Calculated properties

Within DFT (r2SCAN), a Zn atom (bonded to 4 O; 3.71 Å from the defect) at an O vacancy (charge +2; the missing O was bonded to 2 In and 2 Zn; nearest metals In at 2.2 Å, Zn at 2.2 Å, In at 2.4 Å, Zn at 2.5 Å and Zn at 3.2 Å) in indium zinc oxide (amorphous, 1 In per 5 Zn) (remark: such values missed their lab check; a learned potential made the glass; the structure isn't a minimum in HSE06) is found to have a ⁶⁷Zn quadrupolar coupling constant C_Q of 23.7 MHz and a quadrupole asymmetry parameter η of 0.76. A Zn atom (bonded to 4 O; 3.90 Å from the defect) at an O vacancy (charge +2; the missing O was bonded to 2 Ga and 1 Zn; nearest metals Zn at 2.5 Å, Ga at 2.9 Å, Ga at 2.9 Å, Zn at 2.9 Å and Ga at 3.1 Å) in gallium zinc oxide (amorphous, 1 Ga per 1 Zn) was studied in HSE06 on r²SCAN geometries (remark: such values missed their lab check; a learned potential made the glass; includes a lasting rearrangement of the glass), where its ⁶⁷Zn quadrupolar coupling constant C_Q equals 35.7 MHz. A Zn atom (bonded to 3 O; to 4 O without the defect; 2.83 Å from the defect) at an O vacancy holding one H (charge +1; as H on metal; the missing O was bonded to 1 Ga and 3 Zn; nearest metals Ga at 1.8 Å, Zn at 2.1 Å, Zn at 2.6 Å, Zn at 2.8 Å and Ga at 3.2 Å) in gallium zinc oxide (amorphous, 1 Ga per 5 Zn) was studied in DFT (r2SCAN) (remark: such values missed their lab check; a learned potential made the glass), where its ⁶⁷Zn quadrupolar coupling constant C_Q equals 59.1 MHz and its quadrupole asymmetry parameter η equals 0.29. A Zn atom (bonded to 4 O; 2.51 Å from the defect) at interstitial H (charge -1; as a hydroxyl; nearest metals Zn at 2.5 Å, Zn at 2.6 Å, Zn at 2.7 Å, Zn at 2.7 Å and In at 2.9 Å) in indium zinc oxide (amorphous, 1 In per 3 Zn) was studied in LAK on r²SCAN geometries (remark: such values missed their lab check; a learned potential made the glass; it may ionize in a larger cell; metals trap two of the electrons, and in HSE06 such forms are almost never as stable as charge +1; includes a lasting rearrangement of the glass), where its ⁶⁷Zn quadrupolar coupling constant C_Q equals 44.1 MHz.